DFT results

Sr6Sn2ON (No. 225) was studied in r2SCAN+rVV10 (remark: metallic, and in good metals electrons carry most of the heat), where its bulk-to-shear modulus ratio equals 1.50, its compressional wave velocity equals 4.41 km/s, its S-wave velocity VS equals 2.62 km/s, its average speed of sound equals 2.90 km/s, its Debye temperature TD equals 286 K and its κph,min equals 0.59 W/m·K.
Within r²SCAN, intermetallic Ni9AlSn2 (No. 123) (remark: metallic, and in good metals electrons carry most of the heat) is found to have a bulk-to-shear modulus ratio of 2.13, a compressional wave velocity of 5.83 km/s, a S-wave velocity VS of 3.13 km/s, an average speed of sound of 3.50 km/s, a Debye temperature TD of 454 K and a κph,min of 1.3 W/m·K.
intermetallic Sc4NiRh3 (No. 123) was studied in r²SCAN (remark: metallic, and in good metals electrons carry most of the heat), where its bulk-to-shear modulus ratio equals 2.64, its compressional wave velocity equals 5.51 km/s, its S-wave velocity VS equals 2.77 km/s, its average speed of sound equals 3.10 km/s, its Debye temperature TD equals 364 K and its κph,min equals 0.96 W/m·K.
Sr5In2As6 (strontium indium arsenide) (No. 55) was studied in r2SCAN+rVV10, where its bulk-to-shear modulus ratio equals 1.47, its compressional wave velocity equals 4.25 km/s, its S-wave velocity VS equals 2.54 km/s, its average speed of sound equals 2.81 km/s, its Debye temperature TD equals 275 K and its κph,min equals 0.56 W/m·K.
Within r²SCAN, Y2Rh3IrSi4 (yttrium rhodium iridium silicide) (No. 115) (remark: metallic, and in good metals electrons carry most of the heat) is found to have a bulk-to-shear modulus ratio of 1.69, a compressional wave velocity of 6.15 km/s, a S-wave velocity VS of 3.54 km/s, an average speed of sound of 3.93 km/s, a Debye temperature TD of 461 K and a κph,min of 1.1 W/m·K.
Within r²SCAN, Sr3Cu2Fe2O5Se2 (No. 139) is found to have a bulk-to-shear modulus ratio of 2.03, a compressional wave velocity of 5.30 km/s, a S-wave velocity VS of 2.89 km/s, an average speed of sound of 3.22 km/s, a Debye temperature TD of 389 K and a κph,min of 1.0 W/m·K.
intermetallic YPb2 (No. 63) was studied in r²SCAN (remark: metallic, and in good metals electrons carry most of the heat), where its bulk-to-shear modulus ratio equals 1.82, its compressional wave velocity equals 3.17 km/s, its S-wave velocity VS equals 1.78 km/s, its average speed of sound equals 1.98 km/s, its Debye temperature TD equals 193 K and its κph,min equals 0.40 W/m·K.
Within r²SCAN, intermetallic PdCu6Au5 (No. 71) (remark: metallic, and in good metals electrons carry most of the heat) is found to have a bulk-to-shear modulus ratio of 3.43, a compressional wave velocity of 3.97 km/s, a S-wave velocity VS of 1.82 km/s, an average speed of sound of 2.05 km/s, a Debye temperature TD of 251 K and a κph,min of 0.72 W/m·K.
Ca2Zn3AlGe4 (P-4m2) was studied in r²SCAN (remark: metallic, and in good metals electrons carry most of the heat), where its bulk-to-shear modulus ratio equals 2.50, its compressional wave velocity equals 4.53 km/s, its S-wave velocity VS equals 2.32 km/s, its average speed of sound equals 2.60 km/s, its Debye temperature TD equals 287 K and its κph,min equals 0.70 W/m·K.
Rh2GaB2 (I4/mmm) was studied in r²SCAN (remark: metallic, and in good metals electrons carry most of the heat), where its bulk-to-shear modulus ratio equals 2.76, its compressional wave velocity equals 6.13 km/s, its S-wave velocity VS equals 3.03 km/s, its average speed of sound equals 3.40 km/s, its Debye temperature TD equals 454 K and its κph,min equals 1.4 W/m·K.
Within r²SCAN, intermetallic Y3Ru2Rh (No. 123) (remark: metallic, and in good metals electrons carry most of the heat) is found to have a bulk-to-shear modulus ratio of 2.41, a compressional wave velocity of 4.79 km/s, a S-wave velocity VS of 2.47 km/s, an average speed of sound of 2.77 km/s, a Debye temperature TD of 306 K and a κph,min of 0.74 W/m·K.
Within r²SCAN, K3Ir2H9 (potassium iridium hydride) (No. 194) is found to have a bulk-to-shear modulus ratio of 1.92, a compressional wave velocity of 2.94 km/s, a S-wave velocity VS of 1.63 km/s, an average speed of sound of 1.82 km/s, a Debye temperature TD of 222 K and a κph,min of 0.58 W/m·K.
intermetallic YZr2In (No. 63) was studied in r²SCAN (remark: metallic, and in good metals electrons carry most of the heat), where its bulk-to-shear modulus ratio equals 2.36, its compressional wave velocity equals 4.21 km/s, its S-wave velocity VS equals 2.19 km/s, its average speed of sound equals 2.45 km/s, its Debye temperature TD equals 246 K and its κph,min equals 0.54 W/m·K.
Sr6Cr2RuO12 (P-1) was studied in r2SCAN+U, where its bulk-to-shear modulus ratio equals 1.70, its compressional wave velocity equals 6.64 km/s, its S-wave velocity VS equals 3.81 km/s, its average speed of sound equals 4.23 km/s, its Debye temperature TD equals 532 K and its κph,min equals 1.4 W/m·K.
La2AsP (No. 123) was studied in r2SCAN+rVV10, where its bulk-to-shear modulus ratio equals 1.60, its compressional wave velocity equals 4.96 km/s, its S-wave velocity VS equals 2.89 km/s, its average speed of sound equals 3.21 km/s, its Debye temperature TD equals 312 K and its κph,min equals 0.64 W/m·K.
Within r2SCAN+U, MgFe2O4 (Cmcm) is found to have a bulk-to-shear modulus ratio of 2.31, a compressional wave velocity of 7.86 km/s, a S-wave velocity VS of 4.11 km/s, an average speed of sound of 4.60 km/s, a Debye temperature TD of 641 K and a κph,min of 2.0 W/m·K.